Calculated properties

1. gaseous Mo(HCOO)I3: PBE0-D3(BJ)//ωB97X-D3(BJ) (remark: the singlet is spin-contaminated, so the true gap may be twice this) energy of the singlet relative to the triplet 35.1 kJ/mol
2. gaseous Co(cyclo[C(CH2CH2)CHCHCHCH])(EtCp): PW6B95-D3(BJ)//ωB97X-D3(BJ) (remark: a species has a lower, rearranged form) energy of the singlet relative to the triplet 11.5 kJ/mol